Computed values

crystal, space group, system, experiment, method, remark, surface formation energy [J/m2]
bct indium metal (001), -, 9.0 Å thick film, In (I4/mmm): mean surface energy = 0.63 J/m² (generally measured just below the melting point), PET-OMAD-S (machine-learned potential), doubtful, 0.45
ZrTiSi2, Pmc21, "(010) surface, 5.2 Å film", -, RPBE, doubtful: it includes the strain energy of another functional's geometry, 2.17
rock-salt titanium(III) nitride (110), Fm-3m, 5.9 Å thick film, -, PBEsol, -, 3.04
tungsten mononitride (10-10), P6₃mc, 5.1 Å thick film, -, PBE, -, 1.03